Calculated properties

HISS predicts that RbAgMg₂Sb₂ (P4mm, tetragonal) (remark: doubtful: it includes the strain energy of another functional's geometry) has a RbMgSb–AgMgSb mixing energy (P4/nmm endmembers as reference) of 29.93 meV/atom.